Simulation summary

r2SCAN+SOC run on Sc3Rh2PdGa3 in P-62m (remark: doubtful) finished: electronic density of states near the Fermi level (within about 0.2 eV) = 0.598 states/eV per atom
r2SCAN+SOC run on (101) tetragonal Au2ScY2 surface in P4/mbm, slab thickness = 11.8 Å finished: electronic density of states near the Fermi level (within about 0.2 eV) = 1.189 states/eV per atom
HSE03 run on (001) orthorhombic Rh5Sc6Ge surface in Immm, slab thickness = 20.5 Å finished: electronic density of states near the Fermi level (within about 0.2 eV) = 0.466 states/eV per atom
r2SCAN meta-GGA run on PrPdGa in Pnma finished: electronic density of states near the Fermi level (within about 0.4 eV) = 0.853 states/eV per atom, spin polarization near EF = 47.59 %, highest spin magnetic moment among all atomic sites = 1.977 μ_B
HSE06 hybrid DFT run on rhombohedral LiN3 in R-3m finished: theoretical energy band gap = 5.12 eV
r2SCAN+rVV10 run on (110) tetragonal MoCaO4 surface in I41/amd, slab thickness = 7.8 Å finished: surface energy per unit area = 0.71 J m⁻²
DFT (PBEsol) run on Zn3HgS3Te in Amm2 finished: mean atomic volume = 22.7 A^3/atom
HSE06 hybrid DFT run on (010) monoclinic GaInS2 surface in C2/c, slab thickness = 11.9 Å finished: theoretical direct gap Eg,dir = 0.841 eV
DFT (PBEsol) run on tetragonal Hg6CdMgS8 in P-42m, sulfur-site bromine (BrS) (next to 1 Cd and 3 Hg), 1 of 16 replaced finished: ΔE_sub = -0.04 eV
r2SCAN-L run on tetragonal In2Ru2LaB in P4/mmm finished: electronic density of states near the Fermi level (within about 0.4 eV) = 0.454 states/eV per atom
OFR2 run on orthorhombic TiZr2Pb3O9 in Amm2, zirconium-site antimony (SbZr), 1 of 4 replaced (remark: doubtful: it includes the strain energy of another functional's geometry) finished: ΔE_sub = 7.29 eV
HSE06 hybrid DFT run on (100) tetragonal AlTi3 surface in I4/mmm, slab thickness = 5.9 Å finished: electronic density of states near the Fermi level (within about 0.2 eV) = 0.648 states/eV per atom
rev-vdW-DF2 run on tetragonal PbNi10SiAs2 in I4/mmm finished: electronic density of states near the Fermi level (within about 0.4 eV) = 0.564 states/eV per atom
r2SCAN meta-GGA run on trigonal Zn3AuNiRhZr3 in P3, neutral antisite gold on the zirconium sublattice (AuZr), supercell of 27 atoms finished: electronic density of states near the Fermi level (within about 0.4 eV) = 0.591 states/eV per atom
DFT-LDA run on monoclinic In2Ag6Au in C2/m finished: electronic density of states near the Fermi level (within about 0.4 eV) = 0.282 states/eV per atom
r2SCAN meta-GGA run on (001) orthorhombic Ti2NiO5 surface in Cmcm, slab thickness = 4.9 Å finished: highest spin magnetic moment among all atomic sites = 1.653 μ_B